Simulation summary

## SnAs (P63/mmc), temperature: 300
Boltzmann equation in r²SCAN+rVV10 results
r2SCAN Boltzmann-equation mean phonon linewidth relative to frequency at 300 K: 0.59 %
proportion of κ<sub>L</sub> due to wave-like phonon tunnelling at 300 K (Boltzmann equation, r2SCAN): 0.15 %

## zirconium molybdenum carbide (ZrMoC<sub>2</sub>) (R3m), temperature: 300
Boltzmann equation in r²SCAN results
r2SCAN Boltzmann-equation mean phonon linewidth relative to frequency at 300 K: 0.20 %
proportion of κ<sub>L</sub> due to wave-like phonon tunnelling at 300 K (Boltzmann equation, r2SCAN): 0.00 %

## VOF<sub>3</sub> (vanadium oxytrifluoride) (R-3), temperature: 300
Boltzmann equation in r²SCAN results
r2SCAN Boltzmann-equation mean phonon linewidth relative to frequency at 300 K: 10.70 %

## MnGe<sub>7</sub>O<sub>16</sub> (Cmmm), temperature: 300
Boltzmann equation in r²SCAN results
r2SCAN Boltzmann-equation mean phonon linewidth relative to frequency at 300 K: 0.86 %

## rock-salt BaO (Fm-3m), temperature: 300
Boltzmann equation in r²SCAN results
r2SCAN Boltzmann-equation mean phonon linewidth relative to frequency at 300 K: 9.85 %

## Gd<sub>2</sub>MgSiO<sub>6</sub> (P2<sub>1</sub>/c), temperature: 300
Boltzmann equation in r²SCAN results
r2SCAN Boltzmann-equation mean phonon linewidth relative to frequency at 300 K: 1.94 %
proportion of κ<sub>L</sub> due to wave-like phonon tunnelling at 300 K (Boltzmann equation, r2SCAN): 6.34 %

## Heusler Ru<sub>2</sub>ZrSn, temperature: 300
Boltzmann equation in r²SCAN results
r2SCAN Boltzmann-equation mean phonon linewidth relative to frequency at 300 K: 0.22 %
proportion of κ<sub>L</sub> due to wave-like phonon tunnelling at 300 K (Boltzmann equation, r2SCAN): 0.81 %

## LuCl (lutetium monochloride) (P-6m2), temperature: 300
Boltzmann equation in r²SCAN results
r2SCAN Boltzmann-equation mean phonon linewidth relative to frequency at 300 K: 4.14 %
proportion of κ<sub>L</sub> due to wave-like phonon tunnelling at 300 K (Boltzmann equation, r2SCAN): 1.06 %

## thallium silver gallium telluride (Tl<sub>4</sub>AgGaTe<sub>4</sub>) (P-42m), temperature: 300
Boltzmann equation in r²SCAN results
r2SCAN Boltzmann-equation mean phonon linewidth relative to frequency at 300 K: 62.41 %

## palladium platinum selenide (Pd<sub>3</sub>Pt<sub>5</sub>Se<sub>8</sub>) (P2/m), temperature: 300, grain: 50
Boltzmann equation in r²SCAN results
r2SCAN Boltzmann-equation mean phonon linewidth relative to frequency at 300 K: 0.49 %
proportion of κ<sub>L</sub> due to wave-like phonon tunnelling at 300 K (Boltzmann equation, r2SCAN): 0.90 %

## ordered WSe<sub>1.5</sub>S<sub>0.5</sub> (P-6m2), temperature: 300
Boltzmann equation in r²SCAN+rVV10 results
r2SCAN Boltzmann-equation mean phonon linewidth relative to frequency at 300 K: 0.19 %
proportion of κ<sub>L</sub> due to wave-like phonon tunnelling at 300 K (Boltzmann equation, r2SCAN): 0.06 %

## BeSiS<sub>3</sub> (P4<sub>2</sub>/mnm), temperature: 300
Boltzmann equation in r²SCAN results
r2SCAN Boltzmann-equation mean phonon linewidth relative to frequency at 300 K: 0.54 %
proportion of κ<sub>L</sub> due to wave-like phonon tunnelling at 300 K (Boltzmann equation, r2SCAN): 1.50 %

## Zn<sub>4</sub>B<sub>6</sub>O<sub>12</sub>S (I-43m)
Boltzmann equation in r²SCAN results
r2SCAN Boltzmann-equation mean phonon linewidth relative to frequency at 300 K: 0.92 %

## B<sub>6</sub>TeO<sub>12</sub> (P6), temperature: 300
Boltzmann equation in r²SCAN results
r2SCAN Boltzmann-equation mean phonon linewidth relative to frequency at 300 K: 0.55 %
proportion of κ<sub>L</sub> due to wave-like phonon tunnelling at 300 K (Boltzmann equation, r2SCAN): 3.20 %

## CsNaCaI<sub>3</sub>Br (Cmc2<sub>1</sub>)
Boltzmann equation in r²SCAN results
r2SCAN Boltzmann-equation mean phonon linewidth relative to frequency at 300 K: 14.00 %

## Pb4Te3S (R-3m), temperature: 300
Boltzmann equation in r²SCAN+rVV10 results
r2SCAN Boltzmann-equation mean phonon linewidth relative to frequency at 300 K: 8.54 %